Formula  Space group  System  Method  Result
Nb2CN  P4/nmm, no. 129  +4.5% axial strain along [001] at fixed cross-section  PBE  mean nearest-neighbour distance 2.220 Å; min. N–1NN distance 2.226 Å; longest N bond length in the first coordination shell 2.485 Å
Zr2NbCN2  Immm  on the lattice of Ti2NbCN2  PBEsol  mean nearest-neighbour distance 2.137 Å; average distance from the Zr site to its 6 nearest neighbors 2.155 Å